Computed values

| Crystal | Space group | System | Method | Lattice thermal conductivity [W/(m K)] | Isotopically pure lattice thermal conductivity [W/(m K)] | Lattice thermal conductivity in 100 nm grains [W/(m K)] | Lattice thermal diffusivity [mm²/s] | Isochoric heat capacity [MJ/(m³ K)] | Heat capacity weighted anharmonic linewidth percent of frequency |
|---|---|---|---|---|---|---|---|---|---|
| Zn2GeO4 (zinc germanate) | No. 91 | at 600 K | DFT-r2SCAN | 5.3 | 5.4 | 3.4 | 1.4 | 3.69 | 4.6 |